{"compound": "BaSc2Si3O10", "space_group": "P21/m", "method": "r²SCAN", "vibrational free energy (50 K) [meV/atom]": 86, "vibrational free energy (100 K) [meV/atom]": 84, "vibrational free energy (200 K) [meV/atom]": 77, "vibrational free energy (298 K) [meV/atom]": 63, "vibrational free energy (600 K) [meV/atom]": -11, "vibrational free energy (1000 K) [meV/atom]": -161}
{"compound": "CoNi2", "space_group": "Immm, #71", "method": "r²SCAN", "vibrational free energy (50 K) [meV/atom]": 39, "vibrational free energy (100 K) [meV/atom]": 37, "vibrational free energy (200 K) [meV/atom]": 25, "vibrational free energy (298 K) [meV/atom]": 2, "vibrational free energy (600 K) [meV/atom]": -110, "vibrational free energy (1000 K) [meV/atom]": -317}
{"compound": "CuTi2O5", "space_group": "C2/c, #15", "method": "r²SCAN", "vibrational free energy (50 K) [meV/atom]": 69, "vibrational free energy (100 K) [meV/atom]": 68, "vibrational free energy (200 K) [meV/atom]": 60, "vibrational free energy (298 K) [meV/atom]": 46, "vibrational free energy (600 K) [meV/atom]": -35, "vibrational free energy (1000 K) [meV/atom]": -197}
{"compound": "MgAl2TeSe3", "space_group": "P1, #1", "method": "r2SCAN+rVV10", "vibrational free energy (50 K) [meV/atom]": 36, "vibrational free energy (100 K) [meV/atom]": 32, "vibrational free energy (200 K) [meV/atom]": 13, "vibrational free energy (298 K) [meV/atom]": -17, "vibrational free energy (600 K) [meV/atom]": -148, "vibrational free energy (1000 K) [meV/atom]": -380}
{"compound": "ZnAl2Se3S", "space_group": "P1, #1", "method": "r²SCAN", "vibrational free energy (50 K) [meV/atom]": 39, "vibrational free energy (100 K) [meV/atom]": 36, "vibrational free energy (200 K) [meV/atom]": 19, "vibrational free energy (298 K) [meV/atom]": -8, "vibrational free energy (600 K) [meV/atom]": -131, "vibrational free energy (1000 K) [meV/atom]": -353}
{"compound": "Ca3AsBr3", "space_group": "Pm-3m", "method": "r2SCAN+rVV10", "vibrational free energy (50 K) [meV/atom]": 24, "vibrational free energy (100 K) [meV/atom]": 18, "vibrational free energy (200 K) [meV/atom]": -7, "vibrational free energy (298 K) [meV/atom]": -43, "vibrational free energy (600 K) [meV/atom]": -198, "vibrational free energy (1000 K) [meV/atom]": -463}
{"compound": "vacancy-ordered double perovskite rubidium hexabromopalladate", "method": "r2SCAN+rVV10", "vibrational free energy (50 K) [meV/atom]": 18, "vibrational free energy (100 K) [meV/atom]": 9, "vibrational free energy (200 K) [meV/atom]": -23, "vibrational free energy (298 K) [meV/atom]": -66, "vibrational free energy (600 K) [meV/atom]": -243, "vibrational free energy (1000 K) [meV/atom]": -538}
{"compound": "BaMgMnS3", "space_group": "Cmcm, #63", "method": "r²SCAN", "vibrational free energy (50 K) [meV/atom]": 34, "vibrational free energy (100 K) [meV/atom]": 30, "vibrational free energy (200 K) [meV/atom]": 12, "vibrational free energy (298 K) [meV/atom]": -17, "vibrational free energy (600 K) [meV/atom]": -147, "vibrational free energy (1000 K) [meV/atom]": -379}